Computed values

InSe, sheet, +0.75% biaxial strain in its plane by TPSS -> ionization energy 5.98 eV
RbSr2AsBr2 (P-6m2) by PET-OMat-S (machine-learned potential) -> volume 36.5 Å³/atom
Li2CrF5 (C2/c) by PBE+U -> largest spin moment on one atom 2.910 μB
ordered Ta₀.₄Nb₀.₆C (Immm, #71) by DFT-r2SCAN -> volume 11.2 Å³/atom
simple cubic antimony, P = 0.5 GPa by r²SCAN+rVV10 -> density of states at the Fermi level 0.442 states/eV per atom, mean Fermi velocity 16.80 10⁵ m/s
WMo3S8 (P-6m2), -1% biaxial strain in the (0001) plane by PBE+D3(BJ) -> volume 17.1 Å³/atom
ordered Pt₂Ge₀.₂₅Si₀.₇₅ (P2/m, #10), (001)-plane biaxial strain: -0.5% by DFT-PBEsol -> longest distance from Si to its first shell of neighbours 2.483 Å, strain normal to the (001) plane 0.509 %
TiTaGe2 (Pmm2), +1% biaxial strain in the (100) plane by DFT-PBEsol -> volume 16.2 Å³/atom
Bi (bismuth) (Fm-3m, #225) by DFT-PBE -> density 10.91 g/cm³, mean distance to the nearest neighbour 3.556 Å, lattice constant a 5.029 Å, shortest distance from Bi to another atom 3.556 Å; vs experiment: Bi (native bismuth, R-3m): density 9.8 g/cm³
Zn₂As₂O₇ (zinc pyroarsenate) (C2/m, #12), (010)-plane biaxial strain: -2.4% by PBE+D3(BJ) -> mean electron effective mass 0.27 m_e
RbLiMn3O6 (C2) by PBE+U -> net magnetic moment 0.45 μB/atom
FeSi-type ruthenium monosilicide by DFT-r2SCAN -> volume 13.0 Å³/atom
SnSiO4 (Pc) by TPSS (remark: without LO-TO splitting) -> highest zone-center phonon frequency 1071 cm-1
ScTaS₂ (P-3m1, #164), (11-20)-plane biaxial strain: +3% by DFT-PBE -> energy relative to the unstrained cell 21.14 meV/atom, mean in-plane stress, positive in tension 7.220 GPa
ordered Ge₀.₇₅Si₀.₂₅ (P3m1, #156) by DFT-PBEsol -> lattice constant a 3.966 Å, lattice constant c 13.01 Å, density 4.612 g/cm³, mean distance to the nearest neighbour 2.422 Å
ordered Ta₁.₅Nb₁.₅Pb (R32, #155), (0001) plane strained biaxially by +2.4%, remaining dimensions unchanged by DFT-PBE -> mean distance to the nearest neighbour 2.814 Å, shortest distance from Pb to its first shell of neighbours 3.046 Å, longest distance from Pb to its first shell of neighbours 3.072 Å
TiVSi₄ (F222, #22), (100)-plane biaxial strain: +1% by DFT-PBE -> density of states within about 0.2 eV of the Fermi level 0.359 states/eV per atom, energy relative to the unstrained cell 3.459 meV/atom, mean in-plane stress, positive in tension 3.713 GPa
ScB₃N₄ (Imm2, #44) by DFT (LDA) -> density of states within about 0.2 eV of the Fermi level 0.189 states/eV per atom
ordered Ge₀.₅Si₂.₅N₄ (Pm, #6), +4.5% shear, axes [010] and [001] by HSE06@PBE -> computed band gap 5.58 eV
LaLu5Al2O12 (Cm) by DFT-PBE -> computed smallest direct gap 4.174 eV
ordered Sc₀.₈In₀.₂N (R-3m, #166), +0.75% [11-20] uniaxial strain by DFT-r2SCAN -> volume 11.8 Å³/atom
ordered Sn₀.₅Ge₀.₅Te (Cm, #8) by DFT-PBEsol (remark: doubtful: the gap is so narrow that the bands may be inverted) -> hole mass (harmonic mean over directions) 0.049 m_e
CaRuO3 (Pnma), -0.8% uniaxial strain along [100] by DFT-PBEsol -> density of states within about 0.4 eV of the Fermi level 0.669 states/eV per atom, spin polarisation near the Fermi level -13.15 %, largest spin moment on one atom 0.635 μB, energy relative to the unstrained cell 0.393 meV/atom, uniaxial stress, positive in tension -1.311 GPa
Ga₆PAs₅ (P3m1, #156) by PET-OMat-S (machine-learned potential) (remark: without LO-TO splitting) -> highest zone-center phonon frequency 344 cm-1